| Compound | Space group | Method | Result |
|---|---|---|---|
| Ba3Pt3Zn8 | Immm, orthorhombic | r2SCAN | unscreened plasma energy of free electrons 3.66 eV; least unscreened plasma energy over polarisations 2.63 eV; lowest plasmon 10.04 eV; plasmonic quality −ε1/ε2 at 633 nm 0.43; sunlight absorbed by an opaque piece 41 %; daylight through a 10 nm film 37 % |
| Ba2PdAg3Sb4 | P-4m2, tetragonal | r2SCAN+rVV10 | unscreened plasma energy of free electrons 4.15 eV; least unscreened plasma energy over polarisations 2.57 eV; lowest plasmon 11.53 eV; sunlight absorbed by an opaque piece 46 %; daylight through a 10 nm film 42 %; width of hyperbolic range 0.00 eV |
| Ac3As2Se | Immm, orthorhombic | r2SCAN+rVV10 | unscreened plasma energy of free electrons 3.71 eV; least unscreened plasma energy over polarisations 3.64 eV; lowest plasmon 1.29 eV; width of clear window above plasmon 0.59 eV; sunlight absorbed by an opaque piece 64 %; daylight through a 10 nm film 63 % |
| La2GeSi | Cmc21 | r2SCAN | unscreened plasma energy of free electrons 2.95 eV; least unscreened plasma energy over polarisations 2.51 eV; lowest plasmon 13.16 eV; sunlight absorbed by an opaque piece 52 %; daylight through a 10 nm film 30 %; width of hyperbolic range 0.00 eV |